DFT results

nitrogen substituting for oxygen in amorphous indium gallium oxide with In:Ga = 2:1, at an O site originally bonded to Ga at 1.87 Å, Ga at 1.92 Å, In at 2.24 Å by HISS (remark: a learned potential made the glass; not checked against measurements, and a related check on crystals missed; a single hole may be bound too weakly; one site in one model; may include the glass's own relaxation) -> U_eff -1.04 eV